Computed values

Task: estimate the rSCAN result for Ga$_2$Al$_3$P$_3$As$_2$ in #44 (remark: doubtful: it includes the strain energy of another functional's geometry).
Answer: ΔE$_f$ -0.61 eV atom⁻¹